Calculated properties

| Compound | Space group | System | Theory | EA [eV] |
|---|---|---|---|---|
| SrSeO$_4$ (strontium selenate) | I4$_1$/a | (001) facet, 12.1 Å thick film | GGA-PBEsol | 3.60 |
| Rb2TeCl6 | I4/m | (101) surface, 11.8 Å film | HSE | 3.10 |
| CsInBiH | P3m1 | (11-20) surface, 9.5 Å film | WC | 2.61 |
| Al$_2$BAs$_3$(010) surface | Imm2 | 5.7 Å thick film | WC | 4.52 |